crystal, symmetry, case, method, volume [Å³ per atom]
Cu2PbSnS5, P3m1, under 2 GPa, rev-vdW-DF2, 18.7
Er3Mn4Al4, Immm, -, DFT-PBE, 18.2